## SrCa5Zn6(100) (Cmmm), 7.8-Å-thick slab
r2SCAN results
surface energy γ: 0.7 J/m²

## In2Se5 (I4/m)
BLYP+D3 results
remark: doubtful: it includes the strain energy of another functional's geometry
enthalpy of formation: -0.4 eV per atom

## MnPd2O6 (P-31m)
r²SCAN+rVV10 results
incompressibility: 83 GPa

## V5W11 (P4/mmm)
r²SCAN+SOC results
average DOS within approximately ±0.4 eV of the Fermi level: 0.496 states/eV per atom

## BeNi2Si (P4/mmm), V_Be^{0}, 32-atom supercell, elemental reference states
HSE06 results
remark: doubtful: it includes the strain energy of another functional's geometry
formation enthalpy: 1.5 eV

## MgScAu4Al2 (R-3m), neutral Au vacancy (next to 4 Al, 6 Au, 3 Mg and 1 Sc), 32-atom cell
HSE06 results
average DOS within approximately ±0.4 eV of the Fermi level: 0.337 states/eV per atom

## ScZrSnC(10-10) (P6_3mc), 11.6-Å-thick slab
EV93 results
remark: doubtful
average DOS within approximately ±0.2 eV of the Fermi level: 0.455 states/eV per atom

## Ag2Cu(110) (P4/nmm), 8.0-Å-thick slab
r2SCAN results
average nearest-neighbor distance: 2.632 Å
geometric slab thickness excluding atomic radii: 6.191 Å
smallest interatomic separation: 2.394 Å

## MgPb2S3 (Immm)
LDA results
remark: doubtful: it includes the strain energy of another functional's geometry
enthalpy of formation: -0.9 eV per atom

## La2Pt8P (Cm), V_Pt^{0} (site 5 of 5), 33-atom supercell, elemental reference states
r²SCAN+SOC results
remark: doubtful: it includes the strain energy of another functional's geometry
formation enthalpy: 2.0 eV

## Cs2IrPdO6 (P-3m1), Pd_i^{0}, 30-atom supercell
r2SCAN results
remark: not the ground state
computed ε(lowest unoccupied) − ε(highest occupied): 0.166 eV

## NbSe2 (P63/mmc), Al substituting for Nb (site 1 of 2), 1 in 12
PET-MAD-S 1.6 (machine-learned potential) results
remark: doubtful: it includes the strain energy of another functional's geometry
substitutional energy: 1.1 eV

## Ir4Co (I4/m), (110) surface, 12.6 Å film
SCAN+rVV10 results
remark: doubtful: it includes the strain energy of another functional's geometry
surface energy γ: 3.9 J/m²

## CaMgAgGa (F-43m), Au substituting for Ag, 1 in 8
r2SCAN results
average DOS within approximately ±0.4 eV of the Fermi level: 0.412 states/eV per atom

## H6Cu3NiO6Cl2 (R-3m), neutral Ar interstitial, 36-atom cell
HSE06 results
remark: doubtful: the cells may be in different spin or electronic states, so their differences needn't come from the stated change
total magnetic moment per cell: 6 Bohr magnetons

## Mg3PtPd2Zn3 (P-62m), Sn substituting for Zn, 1 in 9
PET-OMat-S (machine-learned potential) results
substitutional energy: 0.1 eV

## RuRhCo (I4mm), V_Ru^{0}, 27-atom supercell
r²SCAN+rVV10 results
average DOS within approximately ±0.4 eV of the Fermi level: 1.138 states/eV per atom
spin polarization P close to the Fermi level: -7.88 %
largest on-site spin moment: 2.082 Bohr magnetons

## TaMn2Ge(110) (Fm-3m), 6.2-Å-thick slab
PBEsol results
average DOS within approximately ±0.2 eV of the Fermi level: 0.759 states/eV per atom
spin polarization P close to the Fermi level: -23.56 %
largest on-site spin moment: 2.093 Bohr magnetons

## ZrPtZn2(110) (F-43m), 8.9-Å-thick slab
r²SCAN+SOC results
vacuum work function: 4.1 eV

## ZrPtSi (P63mc), (10-10) surface, 10.9 Å film
r2SCAN results
average nearest-neighbor distance: 2.548 Å
geometric slab thickness excluding atomic radii: 9.468 Å
smallest interatomic separation: 2.368 Å

## La4CoBi2(100) (I4/mmm), 5.0-Å-thick slab
PBEsol results
average DOS within approximately ±0.2 eV of the Fermi level: 1.086 states/eV per atom

## Ti3SiO8 (Pm)
PBEsol results
cell length a: 5.756 Å
lattice parameter b: 3.656 Å
lattice constant c: 8.749 Å

## MgHg2Zn2Te5 (R3m)
HISS results
computed band gap: 1.4 eV

## C11b Ti2Pd, Bi_Pd, 1 of 9 replaced
r2SCAN results
cell length a: 3.140 Å
lattice constant c: 9.962 Å
mean dopant–neighbour distance over the 8 closest atoms: 2.823 Å
ΔV/V (per-atom volumes): 2.757 %